Compound & Space group & System & Functional & Remark & Surface energy [J/m²] \\
\hline
(110)-oriented orthorhombic Zn₂HgTe₂Se surface & Cmc2₁ & - & r2SCAN+rVV10 & - & 0.33 \\
(107)-oriented tetragonal Cu₆SrAs₄ surface & I4/mmm & - & r²SCAN & - & 0.59 \\
(131)-oriented orthorhombic Al₂Mn₃Ge surface & Cmmm & - & r²SCAN & - & 1.25 \\
(101̄)-oriented triclinic C₂₂H₄O₂F₈ surface & P1̄ & - & r2SCAN+rVV10 & - & 0.13 \\
(210)-oriented tetragonal sodium tetrathiostannate surface & P4̄2₁c & - & r²SCAN & perhaps lowered by a distortion & 0.39 \\
(111)-oriented tetragonal Ga₂FeMn surface & P4/mmm & - & r²SCAN & - & 1.27 \\
(310)-oriented monoclinic Bi₂Te₃O₁₀ surface & C2/c & - & r²SCAN & - & 0.24 \\
GdNiSi2 & Cmcm & (001) surface & r²SCAN & - & 1.48 \\
(011̄2)-oriented rhombohedral MgPbO₃ surface & R3c & - & r²SCAN & may be polar & 1.48 \\
GdZnIn & P63/mmc & (0001) surface & r²SCAN & - & 1.07 \\
(110)-oriented CsCl-type NiMn surface & - & - & r²SCAN & - & 2.03 \\
(011̄5)-oriented LiNbO3-type magnesium metastannate surface & - & - & r²SCAN & may be polar & 1.92 \\
(112̄3)-oriented rhombohedral FeCuO₃ surface & R3̄ & - & r²SCAN & - & 1.08 \\
(0001)-oriented trigonal Mn₃Hf surface & P3m1 & - & r²SCAN & - & 2.00 \\
(112)-oriented orthorhombic In₂RhNd surface & Cmcm & - & r²SCAN & - & 1.01 \\
Fe5Al3B2 & P4/mbm & (100) surface & r²SCAN & - & 2.01 \\